Calculated properties

1. InGaZnO4 in the amorphous phase, Zn atom (bonded to 4 O; 2.96 Å from the defect) at an O vacancy holding one H (charge -1; as H on metal; the missing O was bonded to 1 Ga and 2 Zn; nearest metals Ga at 1.8 Å, Zn at 2.1 Å, In at 2.5 Å, Zn at 3.0 Å and Zn at 3.4 Å): HSE06 on r2SCAN geometries (remark: such values missed their lab check; a learned potential made the glass; metals trap two of the electrons, and in HSE06 such forms are almost never as stable as charge +1; includes a lasting rearrangement of the glass) ⁶⁷Zn NMR quadrupolar coupling parameter C_Q 32.4 MHz